First-principles data

Ti5O8 in P1
functional: r2SCAN+U
bulk modulus: 183 GPa

Sr5Ag in P4/mmm
functional: r2SCAN
bulk modulus: 16 GPa

YCu4Ge2 in Cmmm
functional: r2SCAN
bulk modulus: 118 GPa

La3Ni2Al7 in R-3m
functional: r2SCAN
bulk modulus: 84 GPa

C24H40N2O4 in P-1
functional: r2SCAN+rVV10
bulk modulus: 16 GPa

CrTi2Te4 in C2/m
functional: r2SCAN
bulk modulus: 52 GPa

CaScNi2Ge2 in P-3m1
functional: r2SCAN
bulk modulus: 88 GPa

Fe3Co3Ga2 in Pmmm
functional: r2SCAN
bulk modulus: 174 GPa

SrMg6Ga2 in P4/mmm
functional: r2SCAN
bulk modulus: 42 GPa

Hf4C2BiTe in P-6m2
functional: r2SCAN
bulk modulus: 144 GPa

Ca4Ni4Ge3 in Cmcm
functional: r2SCAN
bulk modulus: 74 GPa

AuOF in R-3
functional: r2SCAN
bulk modulus: 39 GPa